Ca substituting for Hf next to N substituting for O in monoclinic HfO₂ in P2₁/c, no. 14 (most favourable atomic arrangement for each defect charge) was studied in DD-r²SCAN (remark: not checked against measurements), where its defect relaxation volume for q = 0 equals 6.9 Å^3.